Computed values

Ag15Pd2Ir15S32 [P2] was studied in r²SCANh, where its calculated electronic band gap E<sub>g</sub> with SOC included equals 1.09 eV, its mass per unit volume equals 7.65 g/cm³ and its energy relative to competing phases equals 18 meV/atom.